| Compound | Symmetry | System | Functional | Remark | Surface energy [J/m²] |
|---|---|---|---|---|---|
| theta-tantalum mononitride (11-20) surface | P-6m2 | 7.3 Å thick film | r2SCAN+rVV10 | doubtful: it includes the strain energy of another functional's geometry | 3.8 |
| orthorhombic CsKAgSb (110) surface | Ama2 | 7.7 Å thick film | DFT (PBEsol) | - | 0.4 |
| rhombohedral Ba2PdGe (11-20) surface | R3m | 4.5 Å thick film | r2SCAN+SOC | doubtful: it includes the strain energy of another functional's geometry | 0.6 |
| NbInS2 | P-6m2 | (11-20) surface, 4.9 Å film | r2SCAN meta-GGA | - | 1.1 |